When TiNiGe2 (Pmn21) is calculated with PBEsol, the frequency of the lowest Γ-point optical mode (negative values denote imaginary frequencies) is 42.98 1/cm.